Calculated properties

compound & space group & system & theory & remark & result \\
\hline
wurtzite-type ZnO & - & (0001)-oriented film, +2% biaxial strain & r²SCAN+rVV10 & - & density 5.673 g/cm³; effective polar phonon frequency (perpendicular to c) 392 cm-1; effective polar phonon frequency (along c) 358 cm-1 \\
solid V(acac)2O & - & molecular crystal, space group P-1, 2 formula units per primitive cell & rev-vdW-DF2 & - & density 1.565 g/cm³; lowest optical phonon wavenumber at Γ 46 cm-1 \\
P21/c monoclinic phase of ZrO$_{2}$ with Gd dopants on 12.5% of cation sites and Ta co-dopants on 12.5% & - & no applied stress, one SQS realization with cell contents Zr$_{24}$Gd$_{4}$Ta$_{4}$O$_{64}$ & r²SCAN+rVV10 & - & density 6.713 g/cm³; effective polar phonon frequency 333 cm-1 \\
Co1 Si2 & #225 & randomly distributed P_Si substitutional defects, 12.1 defects per 100 lattice sites, i.e. 18% of the Si sublattice & DFT (PBEsol) & - & density 5.18 g/cm³; volume change from the perfect crystal with as many sites (uncertain by 0.5 points or more) -0.7 % \\
solid W(C8H10NO)2O2 (C8H10NO has SMILES CC(C)([O-])c1ccccn1) & - & molecular crystal, space group Pbca, 8 formula units per primitive cell & rev-vdW-DF2 & - & density 1.853 g/cm³; shortest lattice constant 14.387 Å; middle lattice constant 14.604 Å; longest lattice constant 16.658 Å \\
monoclinic ZrO$_{2}$ (P21/c) with 6.25% of its metal sites occupied by Si and 1.56% of its O sites empty, the vacancies being uncompensated & - & no applied stress, one SQS realization with cell contents Zr$_{30}$Si$_{2}$O$_{63}$ & r²SCAN+rVV10 & - & density 5.636 g/cm³; effective polar phonon frequency 353 cm-1 \\
Y-doped wurtzite GaN with Y on 4.17% of cation sites & - & no applied stress, one SQS realization with cell contents Ga$_{46}$Y$_{2}$N$_{48}$ & r²SCAN+rVV10 & - & density 6.080 g/cm³; effective polar phonon frequency (perpendicular to c) 546 cm-1; effective polar phonon frequency (along c) 518 cm-1 \\
polar orthorhombic (Pca21) Hf0.5Zr0.5O2 with Yb on 12.5% of the cation sites and compensating vacancies on 3.12% of the O sites & - & stress-free, one quasi-random Hf14Zr14Yb4O62 cell & r²SCAN+rVV10 & - & density 8.330 g/cm³; effective polar phonon frequency 287 cm-1 \\
Al1 Ru1 & #221 & randomly distributed Cu_Ru substitutional defects, 2.8 defects per 100 lattice sites, i.e. 6% of the Ru sublattice & DFT (PBEsol) & - & density 7.93 g/cm³; volume change from the perfect crystal with as many sites (uncertain by 0.5 points or more) 0.0 % \\
N1 Zr1 & #225 & randomly distributed C_N substitutional defects, 2.9 defects per 100 lattice sites, i.e. 6% of the N sublattice & DFT (PBEsol) & - & density 7.36 g/cm³; volume change from the perfect crystal with as many sites (uncertain by 0.5 points or more) 0.4 % \\
wurtzite Al$_{0.75}$Sc$_{0.25}$N with Ca on 6.25% of the cation sites and compensating vacancies on 2.08% of the N sites & - & no applied stress, one SQS realization with cell contents Al$_{33}$Sc$_{12}$Ca$_{3}$N$_{47}$ & r²SCAN+rVV10 & - & density 3.311 g/cm³; effective polar phonon frequency (perpendicular to c) 581 cm-1; effective polar phonon frequency (along c) 448 cm-1 \\
monoclinic (P21/c) Hf0.5Zr0.5O2 with La on 6.25% of the cation sites and Ta on 6.25% of the cation sites & - & clamped to the polar phase's (001) plane at -2% biaxial strain, in its own lowest orientation, one quasi-random Hf14Zr14La2Ta2O64 cell & r²SCAN+rVV10 & - & density 8.183 g/cm³; effective polar phonon frequency 337 cm-1 \\
charge-compensated Er-doped tetragonal ZrO$_{2}$ (P42/nmc) with Er on 12.5% of cation sites and vacancies on 3.12% of O sites & - & no applied stress, one SQS realization with cell contents Zr$_{28}$Er$_{4}$O$_{62}$ & r²SCAN+rVV10 & - & density 6.473 g/cm³; effective polar phonon frequency 244 cm-1 \\
t-phase ZrO$_{2}$ (space group P42/nmc) with 6.25 cation% Si & - & epitaxially strained to the (001) plane of the polar phase at +2% biaxial strain, in its own lowest-energy orientation, single Zr$_{30}$Si$_{2}$O$_{64}$ SQS & r²SCAN+rVV10 & the tetragonal cell is distorted, and is tetragonal only on average & density 5.696 g/cm³; effective polar phonon frequency 287 cm-1 \\
monoclinic (P21/c) ZrO2 with Ga on 6.25% of the cation sites and compensating vacancies on 1.56% of the O sites & - & clamped to the polar phase's (111) plane at +1% biaxial strain, in its own lowest orientation, one quasi-random Zr30Ga2O63 cell & r²SCAN+rVV10 & - & density 6.051 g/cm³; effective polar phonon frequency 328 cm-1 \\
polar orthorhombic Hf$_{0.5}$Zr$_{0.5}$O$_{2}$ (space group 29) with cation-site Be at 3.12% and compensating O vacancies on 1.56% of the O sublattice & - & film orientation (111), 0% biaxial strain, Zr$_{16}$Hf$_{15}$BeO$_{63}$ simulation cell, one quasi-random structure & r²SCAN+rVV10 & - & density 7.964 g/cm³; effective polar phonon frequency 309 cm-1 \\